Calculated properties

crystal	symmetry	case	method	remark	result
monoclinic Al₇BN₈	Cm, no. 8	point defect Ce_B, ordered phase of the alloy	hybrid DFT (HSE06)	not checked against measurements	ZPL position for electron capture by a center of charge +1 2.90 eV; relaxation energy for electron capture in charge state +1 0.82 eV; average phonon energy for electron capture in charge state +1 88 meV; lower bound on the electron–phonon coupling strength (Huang–Rhys S) for electron capture at defect charge +1 9.3; classical electron capture barrier for charge state +1 1.32 eV; vertical emission energy for radiative electron capture by the +1 state 2.08 eV
Ga7AlAs8	F-43m	Nb on Ga's site, an ordered alloy, on the 4a site with 4 As neighbours at a mean 2.46 Å	hybrid DFT (HSE06)	-	ZPL position for electron capture by a center of charge +1 1.15 eV; relaxation energy for electron capture in charge state +1 0.11 eV; average phonon energy for electron capture in charge state +1 27 meV; lower bound on the electron–phonon coupling strength (Huang–Rhys S) for electron capture at defect charge +1 4.0; classical electron capture barrier for charge state +1 2.48 eV; vertical emission energy for radiative electron capture by the +1 state 1.04 eV
cubic ordered Mg₀.₂₅Zn₀.₇₅Se	P4̄3m, no. 215	point defect Pd_Mg, ordered phase of the alloy	hybrid DFT (HSE06)	-	no-phonon line energy for hole trapping by the defect in charge state -1 1.43 eV; reorganization energy for hole capture by the q = -1 defect 0.32 eV; mean phonon energy of the q → q + 1 hole-capture transition with q = -1 20 meV; lower bound on the Huang–Rhys factor S for hole capture in charge state -1 16.0; classical barrier height Eb for nonradiative h⁺ capture at q = -1 0.99 eV; luminescence peak if a centre of charge -1 captures a hole radiatively 1.12 eV
orthorhombic Si₂CN₄	Aea2, no. 41	point defect Ruᵢ	hybrid DFT (HSE06)	a lower state may be missing; this method missed its lab check on levels	ZPL position for electron capture by a center of charge +1 3.25 eV; relaxation energy for electron capture in charge state +1 1.72 eV; average phonon energy for electron capture in charge state +1 58 meV; lower bound on the electron–phonon coupling strength (Huang–Rhys S) for electron capture at defect charge +1 29.4; classical electron capture barrier for charge state +1 0.34 eV; vertical emission energy for radiative electron capture by the +1 state 1.53 eV
zinc-blende ZnSe	F-43m	interstitial Mn	DD-RSH-CAM	a lower state may be missing; this method missed its lab check on levels	no-phonon line energy for hole trapping by the defect in charge state +1 2.85 eV; reorganization energy for hole capture by the q = +1 defect 1.02 eV; mean phonon energy of the q → q + 1 hole-capture transition with q = +1 20 meV; lower bound on the Huang–Rhys factor S for hole capture in charge state +1 52.1; classical barrier height Eb for nonradiative h⁺ capture at q = +1 0.83 eV; luminescence peak if a centre of charge +1 captures a hole radiatively 1.84 eV
YAG (Y₃Al₅O₁₂)	Ia3̄d, no. 230	point defect Re_Al, site 16a, first coordination shell 6 × O, average site–O distance 1.92 Å	r2SCAN with HSE06 band edges	-	ZPL position for electron capture by a center of charge +2 4.05 eV; relaxation energy for electron capture in charge state +2 0.96 eV; average phonon energy for electron capture in charge state +2 89 meV; lower bound on the electron–phonon coupling strength (Huang–Rhys S) for electron capture at defect charge +2 10.7; classical electron capture barrier for charge state +2 2.50 eV; emission FWHM at room temperature for electron capture in charge state +2 0.71 eV
zinc-blende CdTe	F-43m	Si on Cd's site	r2SCAN+rVV10 with HSE06 band edges	a charge may not be stable	no-phonon line energy for hole trapping by the defect in charge state +1 0.90 eV; reorganization energy for hole capture by the q = +1 defect 0.43 eV; mean phonon energy of the q → q + 1 hole-capture transition with q = +1 15 meV; lower bound on the Huang–Rhys factor S for hole capture in charge state +1 29.0; classical barrier height Eb for nonradiative h⁺ capture at q = +1 0.13 eV; emission FWHM at room temperature for hole capture in charge state +1 0.35 eV
tetragonal ordered Mg₀.₅Zn₀.₅Se	P4̄m2, no. 115	point defect Ti_Zn, ordered phase of the alloy	DD-RSH-CAM	this method missed its lab check on levels	no-phonon line energy for hole trapping by the defect in charge state 0 1.94 eV; reorganization energy for hole capture by the q = 0 defect 0.46 eV; mean phonon energy of the q → q + 1 hole-capture transition with q = 0 29 meV; lower bound on the Huang–Rhys factor S for hole capture in charge state 0 15.8; classical barrier height Eb for nonradiative h⁺ capture at q = 0 1.21 eV; luminescence peak if a centre of charge 0 captures a hole radiatively 1.48 eV
zinc-blende AlP	F-43m	Pt on Al's site	DD-RSH-CAM	-	no-phonon line energy for hole trapping by the defect in charge state -1 1.29 eV; reorganization energy for hole capture by the q = -1 defect 0.21 eV; mean phonon energy of the q → q + 1 hole-capture transition with q = -1 45 meV; lower bound on the Huang–Rhys factor S for hole capture in charge state -1 4.7; classical barrier height Eb for nonradiative h⁺ capture at q = -1 1.36 eV; luminescence peak if a centre of charge -1 captures a hole radiatively 1.08 eV
BiSbTe3	P2/m	Nb on Sb's site, an ordered alloy	hybrid DFT (HSE06)	an unsure finite-size correction; a charge may not be stable; this method missed its lab check on levels	ZPL position for electron capture by a center of charge +1 0.37 eV; relaxation energy for electron capture in charge state +1 0.11 eV; vertical emission energy for radiative electron capture by the +1 state 0.27 eV; emission FWHM at room temperature for electron capture in charge state +1 0.18 eV
ordered Hf₀.₅Zr₀.₅O₂	P1̄, no. 2	point defect Fe_Hf, ordered phase of the alloy	hybrid DFT (HSE06)	this method missed its lab check on levels	no-phonon line energy for hole trapping by the defect in charge state -2 3.44 eV; reorganization energy for hole capture by the q = -2 defect 0.92 eV; mean phonon energy of the q → q + 1 hole-capture transition with q = -2 72 meV; lower bound on the Huang–Rhys factor S for hole capture in charge state -2 12.8; classical barrier height Eb for nonradiative h⁺ capture at q = -2 1.72 eV; luminescence peak if a centre of charge -2 captures a hole radiatively 2.52 eV
2H-MoS₂	P6₃/mmc, no. 194	point defect Mn_Mo	hybrid DFT (HSE06)	this method missed its lab check on levels	ZPL position for electron capture by a center of charge 0 0.68 eV; classical electron capture barrier for charge state 0 1.08 eV; vertical emission energy for radiative electron capture by the 0 state 0.60 eV
hafnon (HfSiO₄)	-	point defect Arᵢ	r2SCAN with HSE06 band edges	the carriers may be the host's own; a lower state may be missing; the guest may have taken a host atom's site	ZPL position for electron capture by a center of charge +2 5.34 eV; relaxation energy for electron capture in charge state +2 3.94 eV; emission FWHM at room temperature for electron capture in charge state +2 1.36 eV
cubic ordered Ga₀.₂₅Al₀.₇₅P	P4̄3m, no. 215	point defect Fe_Al, ordered phase of the alloy	hybrid DFT (HSE06)	this method missed its lab check on levels	ZPL position for electron capture by a center of charge 0 1.29 eV; relaxation energy for electron capture in charge state 0 0.13 eV; vertical emission energy for radiative electron capture by the 0 state 1.16 eV; emission FWHM at room temperature for electron capture in charge state 0 0.19 eV
cubic Sc2O3	Ia-3	Ta on Sc's site, on the 24d site with 6 O neighbours at a mean 2.12 Å	DD-RSH-CAM	-	no-phonon line energy for hole trapping by the defect in charge state +1 5.46 eV; reorganization energy for hole capture by the q = +1 defect 1.19 eV; mean phonon energy of the q → q + 1 hole-capture transition with q = +1 83 meV; lower bound on the Huang–Rhys factor S for hole capture in charge state +1 14.3; classical barrier height Eb for nonradiative h⁺ capture at q = +1 3.84 eV; luminescence peak if a centre of charge +1 captures a hole radiatively 4.27 eV
In3AlAs4	P-43m	Au on Al's site, an ordered alloy	r2SCAN+rVV10 with HSE06 band edges	a lower state may be missing	no-phonon line energy for hole trapping by the defect in charge state -1 0.52 eV